Calculated properties

Compound	Symmetry	Case	Method	Remark	Result
SrHSI	P63mc, No. 186	-	r2SCAN	-	conduction-band effective mass 0.63 m_0
NaCaLaBr6	P3, No. 143	-	HISS	-	incompressibility 35 GPa
SrLa2O4	Fd-3m	-	LDA	doubtful: it includes the strain energy of another functional's geometry	ΔEf -3.49 eV/atom
Nb6VPt	Pm-3, No. 200	-	PET-OMat-S (machine-learned potential)	-	Voigt–Reuss–Hill shear modulus 68.92 GPa; VRH Young's modulus 183.3 GPa; stiffness matrix element C11 321.1 GPa; stiffness matrix element C12 108.5 GPa; stiffness matrix element C44 51.20 GPa; VRH Poisson's ratio 0.330
HfZrTiN3	C2, No. 5	-	r2SCAN+rVV10	-	average DOS within approximately ±0.4 eV of the Fermi level 0.385 states/eV per atom
La2PtS	R-3m, No. 166	same cell size and shape as La2PtSe	HSE06	-	lowest zone-center optical phonon frequency (negative if imaginary) 56.63 cm-1
CoCuAl2	Cmme, No. 67	-	LDA	-	volume 11.7 Å3/atom
TiGeO4	I-4m2, No. 119	-	r2SCAN+D3(BJ)-ATM	-	lowest zone-center optical phonon frequency (negative if imaginary) 196.5 cm-1; average high-frequency dielectric constant 4.848; directionally averaged long-wavelength refractive index 2.202; birefringence Δn (ne − no) 0.022